crystal, system, theory, remark, E_F − E_C (undoped host with the same number of electrons in jellium) [eV]
"Al-doped ZnTe (F-43m, 2.8×10²⁰ cm⁻³, 1.56% of Zn sites substituted)", "periodic dopant array, charge state q = 0, cell fixed to the undoped r2SCAN+rVV10 lattice, no SOC", r2SCAN meta-GGA, not checked against measurements; the sampled k-points may miss some valleys, 0.485